First-principles data

Task: estimate the rev-vdW-DF2 on r2SCAN+rVV10 geometries result for a single Cr atom on a free-standing 1H-MoS$_2$ sheet one layer thick, with one S vacancy on its upper face, stretched 2% biaxially (remark: not checked against measurements; the top is a crossing of two electronic states; assumes that the spin changes freely).
Answer: barrier to pass through the sheet from where it lands (from above) 2.93 eV and barrier to pass through the sheet from where it lands (from below) 1.89 eV

Q: What does RPBE on r2SCAN+rVV10 geometries give for one Sr atom on free-standing monolayer 1H-MoSe2 with two neighbouring empty Se columns (remark: not checked against measurements; leaving the opening costs more)?
A: The barrier to pass through the sheet from where it lands is 1.19 eV.

Task: estimate the RPBE on r2SCAN+rVV10 geometries result for one Mn atom adsorbed on 6% biaxially tensile-strained free-standing pristine monolayer 1H-WSe$_2$ (remark: not checked against measurements; a trap on the path costs more to leave; assumes that the spin changes freely).
Answer: barrier to pass through the sheet from where it lands 0.31 eV

Task: estimate the RPBE on r2SCAN+rVV10 geometries result for single Cd atom on freestanding 1T-HfS$_2$ monolayer with two S vacancies at nearest sites on opposite faces (remark: not checked against measurements).
Answer: barrier to pass through the sheet from where it lands 2.29 eV

Task: estimate the RPBE on r2SCAN+rVV10 geometries result for one Sc atom on free-standing monolayer 1H-MoTe2 with two Te vacancies, one in each face and as close as they can be (remark: not checked against measurements; a trap on the path costs more to leave; leaving the opening costs more).
Answer: barrier to pass through the sheet from where it lands 0.89 eV

Q: What does RPBE on r2SCAN+rVV10 geometries give for one Na atom adsorbed on 6% biaxially tensile-strained free-standing pristine monolayer 1H-WSe$_2$ (remark: not checked against measurements)?
A: The barrier to pass through the sheet from where it lands is 3.22 eV.

Q: What does rev-vdW-DF2 on r2SCAN+rVV10 geometries give for one Zr atom on free-standing monolayer GaS with one S vacancy in the upper face (remark: not checked against measurements; may not be converged; a trap on the path costs more to leave; from below, a trap on the path costs more to leave; leaving the opening costs more)?
A: The barrier to pass through the sheet from where it lands (from above) is 0.97 eV and the barrier to pass through the sheet from where it lands (from below) is 0.17 eV.

Q: What does r2SCAN+rVV10 give for single Sr atom on freestanding 1T-PtS$_2$ monolayer with two S vacancies at nearest sites on opposite faces (remark: not checked against measurements; the empty opening is metastable)?
A: The barrier to pass through the sheet from where it lands is 2.51 eV.

Q: What does RPBE-D3(0) on r2SCAN+rVV10 geometries give for single P atom on free-standing 1H-MoS$_2$ (monolayer), O_S substitutional defect on the upper face (remark: r2SCAN+rVV10 missed the one such barrier measured; bonds of the sheet break open; a trap on the path costs more to leave; the atom probably desorbs more easily than it passes; partly strain, at r2SCAN+rVV10's lattice constant)?
A: The barrier to pass through the sheet from where it lands (from above) is 3.40 eV and the barrier to pass through the sheet from where it lands (from below) is 3.45 eV.

Q: What does r2SCAN+rVV10 give for the system of one B atom and a single unsupported 1H-WSe$_2$ sheet without defects (remark: r2SCAN+rVV10 missed the one such barrier measured; bonds of the sheet break open; a lower site may be missing; the top is no saddle, but the path's highest minimum; a trap on the path costs more to leave; only between two bound sites, not for getting free)?
A: The barrier to pass through the sheet from where it lands is 0.00 eV.

Q: What does HSE06-D3(BJ) on r2SCAN+rVV10 geometries give for one H atom on free-standing graphene with one divacancy (V2) (remark: r2SCAN+rVV10 missed the one such barrier measured; a trap on the path costs more to leave; only between two bound sites, not for getting free; leaving the opening costs more; partly strain, at r2SCAN+rVV10's lattice constant)?
A: The barrier to pass through the sheet from where it lands is 0.13 eV.

Q: What does r2SCAN+rVV10 give for one Pb adatom on free-standing monolayer h-BN with a four-atom hole (one N and its three neighbours) whose 6 rim atoms are replaced by O (remark: not checked against measurements; assumes that the spin changes freely)?
A: The barrier to pass through the sheet from where it lands is 1.18 eV.